Simulation summary

Formula	Symmetry	System	Functional	Remark	Result
LaTeF	P63/mmc	at 300 K	r2SCAN	-	lattice thermal conductivity 4.6 W/(m K); isotopically pure lattice thermal conductivity 4.7 W/(m K); lattice thermal conductivity in 100 nm grains 3.5 W/(m K); lattice thermal diffusivity 2.9 mm²/s; isochoric heat capacity 1.62 MJ/(m³ K); heat capacity weighted anharmonic linewidth percent of frequency 1.6
ordered Mg0.5Zn0.5SiAs2	I-4	for T = 300 K	r2SCAN	-	lattice thermal conductivity (a) 16 W/(m K); lattice thermal conductivity (b) 16 W/(m K); lattice thermal conductivity (c) 16 W/(m K)
ordered SnTe0.2Se0.8	C2/m	electron transport	HSE06+SOC	-	Seebeck coefficient at 300 K (doping 1e+18 per cm³) -259 μV/K; Seebeck coefficient at 300 K (doping 1e+19 per cm³) -243 μV/K; Seebeck coefficient at 300 K (doping 1e+20 per cm³) -84 μV/K; Seebeck coefficient at 300 K (doping 1e+21 per cm³) -28 μV/K
C4 K3 N4 O2 Re1	P-1	electron transport	HSE06+SOC	The electrons are so heavy that they may hop rather than move in bands, which the calculation assumes	Seebeck coefficient at 900 K (doping 1e+18 per cm³) -778 μV/K; Seebeck coefficient at 900 K (doping 1e+19 per cm³) -580 μV/K; Seebeck coefficient at 900 K (doping 1e+20 per cm³) -380 μV/K; Seebeck coefficient at 900 K (doping 1e+21 per cm³) -175 μV/K